Simulation summary

Q: What does r2SCAN ΔSCF give for a Ti atom (bonded to 1 H at 1.92 Å and 5 N at 1.99 to 2.16 Å; bonded to the added H; 2.1 Å into the electrode from the electrode's outer plane) at interstitial H (2.7 Å into the electrode from the electrode's outer plane) in a stack of TiN(001)/monoclinic HfO2(010)/TiN(001) capacitor with excess oxygen (3.7 atoms/nm²) (remark: atoms' shifts narrowly missed their lab check; one small model of the interface)?
A: The defect-induced shift in the Ti 2p binding energy of the same atom is -0.21 eV.

Task: estimate the HSE06 ΔSCF on r2SCAN geometries result for interstitial H in anatase TiO2 (charge +1, atom: Ti with 6 O at 1.90 to 2.18 Å, 2.6 Å from the defect) (remark: such values missed their lab check, which had only other elements).
Answer: Ti 2p binding energy shift with respect to the pristine bulk 0.16 eV